Simulation summary

According to r2SCAN+rVV10, orthorhombic cesium thorium selenide (Cs2Th2Se5) (No. 64) has a volume of 32.4 A^3/atom.

According to r2SCAN+rVV10, rhombohedral ordered Mg0.5Hg0.5Se0.5S0.5 (No. 160) has a number of 5d electrons per mercury atom in filled states of 10, a band center ε_5d − E_VBM of occupied Hg states of -6.57 eV, a number of 4p electrons per selenium atom in filled states of 5.1, a band center ε_4p − E_VBM of occupied Se states of -2.33 eV, a number of 3p electrons per sulfur atom in filled states of 5.3 and a band center ε_3p − E_VBM of occupied S states of -2.86 eV.